Compound  Symmetry  Case  Theory  Remark  Result
C_Ni defect 5.0 Å beneath the Ni/Si-terminated (010) surface of NiSi  -  axes b < a < c, C relaxes off the site  rev-vdW-DF2  this method missed its lab check on pure metals  substitution energy E_sub with μ_C = E(CH4) − 2 E(H2) in the gas phase and μ_Ni from FM bulk Ni 4.41 eV
the reaction SiHCH3* → SiCH3* + H* on Si-terminated PtSi(011) (axes b < a < c)  -  -  harmonic transition-state theory on r²SCAN+rVV10//rev-vdW-DF2  the same calculation in rev-vdW-DF2 missed its lab check on barriers  log10(k_1/s⁻¹), forward step, T = 200 °C 8.3; log10(k_1/s⁻¹), forward step, T = 300 °C 9.1; log10(k_1/s⁻¹), forward step, T = 400 °C 9.6; log10 of the site-normalized backward rate constant in s⁻¹ at unit coverages, 300 °C 4.7
Ni(CH3CH(CH3)NC(CH2)NCH(CH3)CH3)(iPr-amd) adsorbed on Si-terminated NiSi2(111)  -  iPr-amd: N,N'-diisopropylacetamidinate  RPBE//rev-vdW-DF2  the same calculation in rev-vdW-DF2 missed its lab check  formation energy ΔE_f with respect to solid nickel and gaseous CH4, NH3 and H2 18.64 eV
clean TiSi2(001) with the C54 structure  -  reaction HfCl4 → HfCl3* + Cl* at a full inhibitor layer of acetylacetone (enol) (bound by Hacac → C5H7O2* + H*; 2.6 per nm²), less one molecule per cell,, 1.57 nm² cell, gas at 10 Pa  transition-state theory on optB88-vdW//r²SCAN+rVV10  not checked against measurements; from a constrained structure, not a true saddle; the slab has a lower form; with estimated vibrations  Arrhenius activation energy referenced to the adsorbed state at 250 °C 0.37 eV; common logarithm of the forward reaction rate coefficient (per second, from the adsorbed state) at 250 °C 9.5; log10 of the rate constant of the reverse reaction in s⁻¹ at 250 °C 11.9; log10 of the gross forward rate per site in s⁻¹ at 250 °C, not corrected for the reverse reaction 4.1
the aqueous cleavage of the Al-Sb bond of Al(OH)2(H2O)-SbH2 (a cluster model of AlSb) by HF  -  3 further explicit waters, etchant at 1 mol/L, a path on which the metal first binds the new group  r²SCAN-D4/SMD//B3LYP-D4  this method missed its lab check; the metal has fewer neighbors than in many solids, so may react far more easily than its film; the metal may hold too few waters; ωB97M-V's barriers on metals are below measured ones  Gibbs energy of activation at 25 °C taken as the largest increase from the reactants or any preceding minimum 38.1 kJ/mol; lg(k/s⁻¹) per bond from Eyring theory at 25 °C and c(etchant) = 1 mol/L 6.1
gas-phase oxidative addition RhCp(CO) + CH4 → RhH(CH3)Cp(CO)  -  -  transition-state theory with Eckart tunneling on r²SCAN-D4//ωB97X-D3(BJ)  the same calculation in ωB97M-V missed its lab check on rates; overstated, as the saddle lies below the reactants; may be far slower at low pressure  base-10 logarithm of the limiting high-pressure rate constant k_∞ in cm³ molecule⁻¹ s⁻¹ at 100 °C -9.2; base-10 logarithm of the limiting high-pressure rate constant k_∞ in cm³ molecule⁻¹ s⁻¹ at 200 °C -9.3; base-10 logarithm of the limiting high-pressure rate constant k_∞ in cm³ molecule⁻¹ s⁻¹ at 300 °C -9.6; base-10 logarithm of the limiting high-pressure rate constant k_∞ in cm³ molecule⁻¹ s⁻¹ at 400 °C -10.0
bare Ru(0001)  -  reaction RuCp2 → C10H9Ru* + H* (by C-H scission; RuCp2 = bis(cyclopentadienyl)ruthenium) at a full inhibitor layer of (dimethylamino)trimethylsilane (bound by SiMe3(NMe2) → SiC5H14N* + ½ H2; 1.9 per nm²), less one molecule per cell,, 1.57 nm² cell  r²SCAN+rVV10  not checked against measurements; other bonds change too; the inhibitors move aside, over an unknown barrier  energy of the transition state with respect to the separated reactants -1.95 eV; ΔE‡ shift of the TS level by the inhibitor (inhibited − uninhibited, best site on each) 0.13 eV; ΔE_rxn (separated reactants → adsorbed products) -2.40 eV
the reaction CH3CH2CH2* → CH3CH2CH* + H* on Si-terminated IrSi(011) (axes b < a < c)  -  -  harmonic transition-state theory on RPBE//rev-vdW-DF2  -  log10(k_1/s⁻¹), forward step, T = 200 °C 1.4; log10(k_1/s⁻¹), forward step, T = 300 °C 3.4; log10(k_1/s⁻¹), forward step, T = 400 °C 4.9; log10 of the site-normalized backward rate constant in s⁻¹ at unit coverages, 300 °C 9.5
Ge–Si oxidation reaction between HO2⁻ and the GeH(SiH3)2–SiH3 molecular cluster model of SiGe in aqueous solution  -  3 further explicit waters, etchant at 1 mol/L, an alternative to the lowest path found, multistep oxidation  LC-ωPBE-D3(BJ)/SMD//B3LYP-D4  this method missed its lab check; ωB97M-V's barriers for Ge and SiGe are far above those from measured etch rates  Gibbs energy of activation at 25 °C taken as the largest increase from the reactants or any preceding minimum 79.0 kJ/mol
gaseous SeCl(OEt)  -  name: chloro(ethoxo)selenium  r²SCAN-D4//ωB97X-D3(BJ)  not checked against measurements  ionisation energy (vertical) 8.66 eV; ionization energy (adiabatic) 8.36 eV; vertical first electron affinity 0.22 eV; adiabatic electron affinity E_ea 1.81 eV; vertical electron detachment energy of the anion 3.19 eV
gas-phase dissociative electron attachment e⁻ + SiI(NMe2)2 → SiI(NMe2)⁻ + NMe2  -  -  ωB97M-V//ωB97X-D3(BJ)  not checked against measurements  0 K thermochemical threshold energy 1.29 eV
MgO  Fm-3m  Cl on O's site next to a vacancy of O, in the lowest form on its migration path  PBEsol  a rival form or path lies close; not checked against measurements  relaxation volume ΔV_rel of the +1 charge state, Fermi energy at the valence band edge 15.7 Å3; relaxation volume at charge +1, Fermi level at the bottom of the conduction band 25.5 Å3